amorphous In-Zn-O with In:Zn = 1:2, In atom (bonded to 6 O; to 5 O without the defect; 3.85 Å from the defect) at interstitial H (charge -1; as a hydroxyl; nearest metals Zn at 2.4 Å, Zn at 2.4 Å, Zn at 2.4 Å, Zn at 2.4 Å and In at 2.5 Å)
functional: LAK on r2SCAN geometries
remark: such values missed their lab check, which had only other elements; a learned potential made the glass; it may ionize in a larger cell; metals trap two of the electrons, and in HSE06 such forms are almost never as stable as charge +1
indium-115 quadrupolar coupling C_Q: -165 MHz

oxygen vacancy near the a-ZrO2/a-Al2O3 interface, 1.9 Å into the amorphous Al2O3 from interface 1, total charge +2, reaction: H in the O vacancy + H on a nearby anion → the vacancy + H2
functional: hybrid DFT (HSE06)
remark: one path at one site in one model; an end point may not be fully relaxed; the products have a lower arrangement; not checked against measurements
activation energy of the reverse reaction: 0.09 eV

Al on Si's site near the interface of SiO2 on the polar faces of 4H-SiC, 0.6 Å into the 4H-SiC from interface 1, the Si face, (0001), of 4H-SiC against SiO2
functional: TASK
remark: one site in one model; the same calculation in HSE06 missed its lab check
ε(0/-1) − E_VBM, 4H-SiC: 0.05 eV

NbC (space group Fm-3m), O trapped at a vacancy of Nb, O next to 5 Nb, host C displaced off the lattice sites
functional: DFT (r2SCAN)
remark: rough, from a coarse k-mesh
relaxation volume ΔV_rel: -2.6 Å³

polar orthorhombic (Pca21) Hf0.25Zr0.75O2 with Ti on 3.12% of the cation sites, stress-free, Zr24Hf7TiO64 SQS supercell, one configuration
functional: r2SCAN+rVV10
remark: not checked against measurements
cell length a: 5.258 Å
b: 5.041 Å
c-axis lattice constant: 5.067 Å

interstitial nitrogen near the interface of SiO2 on Si3N4, site in a-SiO2 at 1.7 Å from interface no. 1, coordinated by 3 Si in the +1 state and by 2 Si in the -3 state
functional: TASK
remark: one site in one model; shallow levels aren't counted; includes a wider rearrangement of the stack; the defect moves or rebonds away from this site; its depth differs with its charge
stable charge state at the VBM of amorphous Si3N4: 0.00 e
charge state of lowest formation energy at the conduction band minimum of amorphous Si3N4: -3 e

diamond cubic silicon (space group Fd-3m), complex of C at a substitutional site and Bi at a substitutional site (CSi–BiSi), most stable geometry for each charge state
functional: DFT (r2SCAN)
lowest eigenvalue of the elastic dipole tensor in charge state -1, with the Fermi level at the VBM (positive for lattice expansion): -9.7 eV
P_2 (principal elastic dipole components ordered P_1 ≤ P_2 ≤ P_3, positive = expansive), q = -1, E_F = E_VBM: -9.7 eV
largest principal value of the elastic dipole tensor in charge state -1 with the Fermi level at the VBM (positive for lattice expansion): 7.7 eV

dinickel silicide (Ni2Si) (space group Pnma), Cd dissolved, chemical potentials bounded by the elemental phases or spontaneous vacancy formation, competing compounds not considered
functional: PBEsol on r2SCAN geometries
remark: the same calculation in r2SCAN missed its lab check
Ni-rich equilibrium activation enthalpy of diffusion via V_Ni, with its most stable site as the zero of energy: 4.57 eV
equilibrium E_a for Ni-vacancy-assisted diffusion from the ground-state site, Si-rich: 1.43 eV

Al3Hf (space group I4/mmm), free-standing 1.11 nm thick (001) film, D022 structure, 5 atomic layers, both faces Al-terminated, 300 K, current along [110]
functional: RPBE on rescaled r2SCAN geometries
remark: not checked against measurements
Sharvin conductance per unit width: 6.70 G₀/nm
ballistic conductance per unit area: 0.463 ×10¹⁵ S/m²
conductance per unit cross section relative to bulk in the ballistic limit: 1.02
relative conductivity σ/σ_bulk (constant-τ approximation, same τ for both): 0.700

Ni segregant at the N-terminated Mo(110)/TiN(111) coincidence interface, area per solute 0.98 nm², supercell with 14:13 surface cells, rotation angle 0.8°, in-plane strains in TiN of 0.2% and -2.7%
functional: DFT (r2SCAN)
remark: not checked against measurements; an idealized interface, with no sites tried inside the TiN; the fracture surfaces are metastable
E_seg,FS (solute, bulk Mo substitutional site to Mo fracture surface, negative if bound): -1.14 eV

amorphous In-Zn-O with In:Zn = 1:3, Zn atom (neighbours O at 1.88, 1.90 and 1.96 Å; nearest metal Zn at 2.58 Å; 2.14 Å from the defect) with the most spin in its sphere at an O vacancy holding one H (charge 0; as H on metal; the missing O was bonded to 1 In and 3 Zn; nearest metals Zn at 1.6 Å, In at 2.1 Å, Zn at 2.1 Å, Zn at 2.1 Å and Zn at 3.1 Å)
functional: HSE06 on r2SCAN geometries
remark: not checked against measurements; a learned potential made the glass; it may ionize in a larger cell; the isotropic part lacks core polarization; this form is never the stable one in HSE06
⁶⁷Zn Fermi contact coupling constant: 147 MHz
principal ⁶⁷Zn hyperfine coupling constant of smallest magnitude: 135 MHz
⁶⁷Zn hyperfine coupling A_yy (intermediate-magnitude principal value): 138 MHz
principal value of A(⁶⁷Zn) with the largest magnitude: 166 MHz

Al2O3/GaN(0001) stack, Ga atom (bonded to 3 N at 1.95 to 1.97 Å and 1 O at 1.96 Å; 5.3 Å from the defect's centre; 0.8 Å into the GaN from the interface at the Ga face (0001) of GaN) at a Ga vacancy (charge 0; spin moment 3 μB; 6.1 Å into the GaN from the interface at the Ga face (0001) of GaN) in a stack
functional: HSE06 ΔSCF
remark: atoms' shifts narrowly missed their lab check; one small model of the interface; the glass has partly ordered; the mean of any spin-split line
Ga 2p core-level shift relative to the mean binding energy inside defect-free GaN: 0.41 eV

an O vacancy near the interface of Al2O3 on In0.5Ga0.5As(110), 0.8 Å into the amorphous Al2O3 from interface 2, the lower (110) face of In0.5Ga0.5As against Al2O3, at a site bonded to 2 Al + 1 Ga
functional: DFT (r2SCAN)
remark: one site in one model; one charge is only metastable; the glass itself may hold the carrier; includes a wider rearrangement of the stack; not converged with the cell's size; the same calculation in HSE06 missed its lab check
(-1/-2) charge transition level above the VBM of In0.5Ga0.5As: 0.93 eV

Si2H6 decomposition (Si2H6* → 2 SiH3*) on Si-terminated tetragonal WSi2(112) predosed with 18.5 W per nm², in-plane cell area 1.24 nm²
functional: r2SCAN+rVV10//rev-vdW-DF2
remark: the same calculation in rev-vdW-DF2 missed its lab check on clean surfaces' barriers; the layer is metastable; only an estimate, as no saddle converged; a reactant or product has no intact minimum
E_TS relative to the gas-phase reactant: -4.61 eV
ΔE_TS relative to the clean surface (gas-phase reference for both): -4.72 eV

amorphous In-Ga-Zn oxide (In:Ga:Zn = 2:1:3), O atom (bonded to 2 In and 2 Zn; 3.08 Å from the defect) at an O vacancy holding one H (charge -1; as H on metal; the missing O was bonded to 2 In and 2 Zn; nearest metals Zn at 1.5 Å, In at 1.7 Å, Zn at 2.1 Å, In at 2.5 Å and In at 3.5 Å)
functional: HSE06 on r2SCAN geometries
remark: such values missed their lab check; a learned potential made the glass; it may ionize in a larger cell; metals trap two of the electrons, and in HSE06 such forms are almost never as stable as charge +1; the sign means little, as η is near 1
¹⁷O QCC (C_Q): 2.53 MHz

near-interface interstitial H atom in the Al2SiO5-on-GaN(0001) stack, 3.9 Å from interface 1 on the GaN side, Ga-polar GaN(0001)/Al2SiO5, bound to 1 N in the +1 charge state and 3 Ga in the -1 state
functional: hybrid DFT (HSE06)
remark: one site in one model; one charge is only metastable; the H stays a proton, with its electrons on the stack's own atoms; this method missed its lab check
(+1/0) charge transition level above the VBM of GaN: 3.53 eV
distance below the GaN CBM of the Fermi level at which charge states +1 and 0 have equal formation energy: -0.31 eV
(+1/0) charge transition level above the a-Al2SiO5 VBM: 4.31 eV
conduction band minimum of amorphous Al2SiO5 minus the (+1/0) charge transition level: 1.41 eV